Calculated properties

Q: What does DFT (r2SCAN) give for MgZn2Se2S (space group P3m1)?
A: The total magnetic moment per atom is 0.00 μB/atom.

Q: What does DFT (r2SCAN) give for SrNd2B15H2 (space group I4/mmm) (remark: 4f moments left out)?
A: The total magnetic moment per atom is 0.00 μB/atom.

Task: estimate the rev-vdW-DF2 result for Si3As2Se8 (space group Pccm).
Answer: total magnetic moment per atom 0.00 μB/atom

Task: estimate the r2SCAN+rVV10 result for Ba5SrTe2O12 (space group P-1).
Answer: total magnetic moment per atom 0.00 μB/atom

Task: estimate the DFT (r2SCAN) result for potassium lutetium double molybdate (space group Pbcn).
Answer: total magnetic moment per atom 0.00 μB/atom

Task: estimate the DFT (r2SCAN) result for Na2HgSiO4 (space group I-42m).
Answer: total magnetic moment per atom 0.00 μB/atom

Task: estimate the hybrid DFT (HSE06) result for TlPbZrTaO6 (space group Pmn21).
Answer: total magnetic moment per atom 0.00 μB/atom

Q: What does DFT (r2SCAN) give for LiZn2GaO4 (space group I-42m)?
A: The total magnetic moment per atom is 0.00 μB/atom.

Q: What does r2SCAN+rVV10 give for Ga8Te7Se5 (space group Pm)?
A: The total magnetic moment per atom is 0.00 μB/atom.

Q: What does r2SCANh give for Hf2ZrN4 (space group Fd-3m)?
A: The total magnetic moment per atom is 0.00 μB/atom.

Task: estimate the HSE06+D3 result for Ca2Sb2Te2S3 (space group P-3m1).
Answer: total magnetic moment per atom 0.00 μB/atom

Task: estimate the DFT (r2SCAN) result for Ca2Se7O16 (space group P1).
Answer: total magnetic moment per atom 0.00 μB/atom

Task: estimate the DFT (r2SCAN) result for Co4Cr2O9 (space group P-3c1).
Answer: total magnetic moment per atom 0.00 μB/atom

Q: What does vdW-DF3-opt2 give for GaSiSbTe (space group P-6m2)?
A: The total magnetic moment per atom is 0.00 μB/atom.

Q: What does hybrid DFT (HSE06) give for Y3ONS2 (space group C2/m)?
A: The total magnetic moment per atom is 0.00 μB/atom.

Task: estimate the DFT (PBEsol) result for IrBeB3 (space group Pmn21).
Answer: total magnetic moment per atom 0.00 μB/atom

Task: estimate the DFT (r2SCAN) result for InZr3N4 (space group R-3m).
Answer: total magnetic moment per atom 0.00 μB/atom

Task: estimate the DFT (r2SCAN) result for MgTi3N4 (space group Pm-3m).
Answer: total magnetic moment per atom 0.00 μB/atom

Q: What does DFT (r2SCAN) give for Sc6O5N (space group P-3m1)?
A: The total magnetic moment per atom is 0.00 μB/atom.

Q: What does r2SCAN+rVV10 give for BiPtSe (space group P213)?
A: The total magnetic moment per atom is 0.00 μB/atom.

Q: What does r2SCAN+rVV10 give for HfRu2Ir2Ga2Al (space group R3m)?
A: The total magnetic moment per atom is 0.00 μB/atom.

Task: estimate the r2SCANh result for Ca6GeO8 (space group Fm-3m).
Answer: total magnetic moment per atom 0.00 μB/atom

Q: What does hybrid DFT (HSE06) give for CdZnTeS (space group Cc)?
A: The total magnetic moment per atom is 0.00 μB/atom.

Q: What does r2SCAN+U give for gillespite (BaFeSi4O10) (remark: the magnetic order is undecided)?
A: The total magnetic moment per atom is 0.25 μB/atom.

Q: What does DFT (r2SCAN) give for Ir4Pd4Ge (space group I4/mmm)?
A: The total magnetic moment per atom is 0.00 μB/atom.

Task: estimate the DFT (r2SCAN) result for BaY6Si3B6O24F2 (space group P3m1).
Answer: total magnetic moment per atom 0.00 μB/atom

Task: estimate the r2SCAN+rVV10 result for MgAl2SnSb4 (space group I-4).
Answer: total magnetic moment per atom 0.00 μB/atom

Q: What does r2SCAN+rVV10 give for NaCaTmS3 (space group C2/m) (remark: 4f moments left out)?
A: The total magnetic moment per atom is 0.00 μB/atom.

Task: estimate the r2SCAN+rVV10 result for Ca2Ti3O8 (space group C2/m).
Answer: total magnetic moment per atom 0.00 μB/atom

Q: What does r2SCAN+U give for Ge2WO6 (space group P42/mnm)?
A: The total magnetic moment per atom is 0.00 μB/atom.

Q: What does DFT (r2SCAN) give for Mn3Co8Si5 (space group Pm-3m)?
A: The total magnetic moment per atom is 1.06 μB/atom.

Q: What does DFT (r2SCAN) give for aluminum tantalate (space group I41/a)?
A: The total magnetic moment per atom is 0.00 μB/atom.